Calculated properties

HgCd7S6Se2 (space group P3m1) by PBEsol => average electron effective mass 0.07 m_e
O1-nickel(IV) oxide, -3% strain applied along the [0001] axis by LAK => average electron effective mass 0.84 m_e
rhombohedral tetraaluminium tricarbide, +3.6% shear, axes [1-100] and [11-20] by PBEsol (remark: doubtful) => average electron effective mass 0.34 m_e
C3H6Cl6Si3 (space group P-1), at 1 GPa by rev-vdW-DF2 (remark: doubtful) => average electron effective mass 2.57 m_e
Ca4Se5Zn (space group No. 166) by r²SCAN => average electron effective mass 0.55 m_e
Pb3Cd3SSe5 (space group P3m1) by HSE06 => average electron effective mass 0.20 m_e
Pb3Ti2O5F4 (space group I4/mmm), at 8 GPa by PBEsol => average electron effective mass 0.60 m_e
InOP (space group No. 12) by r2SCAN+D3(BJ) => average electron effective mass 0.25 m_e
tetradymite-type Bi2Se2Te, biaxial ε_∥ = +3%, (11-20) plane by rev-vdW-DF2 => average electron effective mass 0.12 m_e
BaIn4O7 (space group Pmmn) by r²SCAN => average electron effective mass 0.28 m_e
AlGaS2Se (space group No. 36), biaxial ε_∥ = +0.8%, (010) plane by PBEsol+D3(BJ) => average electron effective mass 0.41 m_e
In4O9Pb3 (space group No. 155), keeping the Ba3In4O9 lattice by PBEsol => average electron effective mass 0.73 m_e
C8H18N4O6 (space group P21/c), at 1 GPa by r2SCAN+D3(BJ) (remark: doubtful) => average electron effective mass 4.56 m_e
Pb2Hg2STe3 (space group P3m1) by HSE06 => average electron effective mass 0.18 m_e
delafossite ScCuO2 (space group R-3m) by r²SCAN => average electron effective mass 0.70 m_e
C7H6Cl4N2O2 (space group No. 9) by rVV10 => average electron effective mass 3.36 m_e
AgCNO (space group No. 63), 8 GPa by r2SCAN+D3(BJ) => average electron effective mass 0.54 m_e
LiAs3O8 (space group C2/m), -1.5% biaxial strain in the (001) plane by PBEsol => average electron effective mass 0.52 m_e
C14H8Se2 (space group Pbca), at 2 GPa by HSE06+D3 => average electron effective mass 1.65 m_e
diindium trioxide (space group No. 12) by PBEsol+D3(BJ) => average electron effective mass 0.11 m_e [experiment: In2O3 (Ia-3): electron mass = 0.3 m_e (crystalline)]
AsBa2BiLi2 (space group No. 38) by r²SCAN => average electron effective mass 0.38 m_e
BeLi2Se4Sn (space group No. 82) by PBEsol => average electron effective mass 0.29 m_e
strontium metasilicate (space group No. 221), biaxial ε_∥ = -0.5%, (001) plane by TASK => average electron effective mass 0.36 m_e
O8Sn3Ti (space group No. 71), biaxial ε_∥ = -1%, (001) plane by HSE06 => average electron effective mass 1.11 m_e